With ωB97X-D3(BJ), we obtain for the gas-phase reaction Zr(N(CH3)2)4 + cyclo[NHSiH2NHSiH2] → Zr(cyclo[NSiH2NHSiH2])(N(CH3)2)3 + HN(CH3)2 (second reactant: a molecular model of a silazane ring of two Si; surface modeled: silicon nitride) a first reactant's reacting Zr–N bond length of 2.05 Å, a Mayer bond order of the reacting Zr-N bond in the first reactant of 0.90 and a first reactant's Hirshfeld charge on zirconium of 0.67 e.